H2O adsorbed on Mo(110) precovered with 12.5 CO per nm², 1.12 nm² cell
functional: RPBE//rev-vdW-DF2
remark: the same calculation in rev-vdW-DF2 missed its lab check on clean surfaces
adsorption energy (negative if bound): 0.77 eV
change in adsorption energy from the clean surface (positive if weaker): 1.06 eV

PH3 adsorbed on fluorinated α-Al2O3(0001) with 5.1 terminal F and 5.1 bridging F per nm², 0.73 intact molecules per nm²
functional: rev-vdW-DF2//r2SCAN+rVV10
remark: not checked against measurements
adsorption energy (negative if bound): -0.63 eV

NO adsorbed on Rh(111) precovered with 9.9 CO per nm², 1.01 nm² cell
functional: r2SCAN+rVV10//rev-vdW-DF2
remark: the same calculation in rev-vdW-DF2 missed its lab check on clean surfaces; the slab's lower magnetic state isn't used
adsorption energy (negative if bound): -2.22 eV
change in adsorption energy from the clean surface (positive if weaker): 0.55 eV

EtSH adsorbed on bare diamond(100), with symmetric dimers (2×1), coverage 0.99 per nm², intact
functional: HSE06-D3//r2SCAN+rVV10
remark: the same calculation in r2SCAN+rVV10 missed its lab check; at best metastable, as a reacted form is lower in r2SCAN+rVV10
adsorption energy (negative if bound): -0.49 eV

CH3 adsorbed on Si-terminated NbSi2(10-12) precovered with 11.7 Si per nm², 1.53 nm² cell
functional: r2SCAN+rVV10//rev-vdW-DF2
remark: the same calculation in rev-vdW-DF2 missed its lab check on clean surfaces; the layer has a lower arrangement that the search missed
adsorption energy (negative if bound): -2.91 eV
change in adsorption energy from the clean surface (positive if weaker): -0.39 eV

EtSH adsorbed on InP(100)-(2×2), ending in P dimers with one H each, 0.72 intact molecules per nm²
functional: r2SCAN+rVV10
remark: not checked against measurements
adsorption energy (negative if bound): -0.54 eV

O2 adsorbed on bare Re(0001), coverage 0.95 per nm², intact
functional: rev-vdW-DF2
remark: the same calculation in r2SCAN+rVV10 missed its lab check; at best metastable, as a reacted form is lower in r2SCAN+rVV10
adsorption energy (negative if bound): -1.19 eV

EtNH2 adsorbed on Si(111), with one H on each top Si atom, coverage 0.87 per nm², intact
functional: rev-vdW-DF2//r2SCAN+rVV10
remark: not checked against measurements
adsorption energy (negative if bound): -0.22 eV

MoCl5 on aminated monoclinic HfO2(001) bearing 3.8 nm⁻² bridging NH2 and 3.8 nm⁻² bridging OH, 0.95 intact molecules per nm²
functional: RPBE-D3//r2SCAN+rVV10
remark: not checked against measurements; partly dissociated, with a bond stretched by over 18%; the surface is metastable, as it has a lower form
adsorption energy (negative if bound): -1.37 eV

PDMAT precursor on a clean Cu(100) surface, 0.99 intact molecules per nm²
functional: rev-vdW-DF2
remark: the same calculation in r2SCAN+rVV10 missed its lab check
adsorption energy (negative if bound): -1.04 eV

Sn(NMe2)4 adsorbed on bare rutile TiO2(110), 0.87 intact molecules per nm²
functional: HSE06-D3//r2SCAN+rVV10
remark: not checked against measurements; depends on the slab's thickness; at best metastable, as a reacted form is lower in r2SCAN+rVV10
adsorption energy (negative if bound): -2.26 eV

N2 on clean GaAs(110), 0.74 intact molecules per nm²
functional: RPBE-D3//r2SCAN+rVV10
remark: the same calculation in r2SCAN+rVV10 missed its lab check
adsorption energy (negative if bound): -0.11 eV

Al(C2H5)F2* on Al/Ru-terminated RuAl(110)
functional: r2SCAN+rVV10//rev-vdW-DF2
remark: the same calculation in rev-vdW-DF2 missed its lab check; the slab's lower magnetic state isn't used
adsorption energy (negative if bound): -2.19 eV
formation energy (against Al(s), CH4(g), HF(g) and H2(g)): -3.31 eV

surface-bound AlF on aluminum-terminated NiAl(100)
functional: rev-vdW-DF2
remark: this method missed its lab check
adsorption energy (negative if bound): -2.44 eV
formation energy (against Al(s), HF(g) and H2(g)): -2.39 eV

Al(C2H5)2(acac) adsorbed on Al/Cu-terminated θ-CuAl2(101), acac: acetylacetonate
functional: r2SCAN+rVV10//rev-vdW-DF2
remark: the same calculation in rev-vdW-DF2 missed its lab check
adsorption energy (negative if bound): -1.38 eV
formation energy (against Al(s), CH4(g), H2O(g) and H2(g)): 5.76 eV

Ta(NMe2)5 adsorbed on bare Ti(0001), coverage 0.84 per nm², intact
functional: r2SCAN+rVV10
remark: this method missed its lab check; partly dissociated, with a bond stretched by over 18%; may include a change of the slab's magnetic state; the slab's magnetism is unchecked; the slab's magnetism is probably much exaggerated; at best metastable, as a reacted form is lower in r2SCAN+rVV10
adsorption energy (negative if bound): -1.88 eV